First-principles data

| Formula | Space group | System | Method | Result |
|---|---|---|---|---|
| monoclinic Pb2Zr3O8 | C2/m, monoclinic | - | PBEsol0 | calculated smallest direct gap 5.242 eV |
| trigonal In2GaSe2S | P3m1, trigonal | - | rev-vdW-DF2 | hole mass (harmonic mean over directions) 0.124 m_e; shear modulus (Hill average) 16.07 GPa; Young's modulus (Hill average) 40.49 GPa; elastic constant C11 72.98 GPa; elastic constant C12 22.10 GPa |
| monoclinic ordered Sb2S0.5Se2.5 | C2/m, monoclinic | -2.4% (001) biaxial strain | MS1 | density of states within about 0.2 eV of the Fermi level 0.181 states/eV per atom |
| AlTe | Fm-3m | - | DFT-PBEsol | volume 24 Å³/atom |
| monoclinic Ga7P2As3Sb2 | Cm, monoclinic | pressurized to 0.5 GPa | PET-MAD-S 1.6+D3(BJ) (machine-learned potential) | volume 23 Å³/atom |
| tetragonal MgAg2ZrSe4 | I-4, tetragonal | +2.4% (001) biaxial strain | mBJ | calculated smallest direct gap 2.374 eV |
| orthorhombic Mn5Ni | Pmmm, orthorhombic | - | PBEsol+DMFT | largest lasting moment of a d shell in the paramagnet 0.560 μB; largest instantaneous moment of a d shell 2.122 μB; mass enhancement of the quasiparticles 1.607 |
| rhombohedral Sr3NiO4 | R-3c, rhombohedral | cell parameters taken from Ba3NiO4 | DFT-PBEsol | largest spin moment on one atom 1.281 μB |
| orthorhombic HfPbO4 | Cmmm, orthorhombic | cell parameters taken from HfSnO4 | HSE06+BSE | refractive index at 589 nm with excitons 2.219 |
| GeSnTe2 | P4/mmm | - | PET-OMat-S (machine-learned potential) | shear modulus (Hill average) 23.68 GPa; Young's modulus (Hill average) 59.85 GPa; elastic constant C11 72.27 GPa; elastic constant C12 48.32 GPa; elastic constant C13 5.71 GPa; elastic constant C33 116.0 GPa |
| BiSbTe3 | - | sheet, +4% uniaxial strain along a shortest lattice vector, other dimensions held | DFT-PBEsol | electron affinity 4.7 eV |
| Cu3SbTe4 | I-42m | - | DFT-r2SCAN | formation energy -0.1 eV/atom |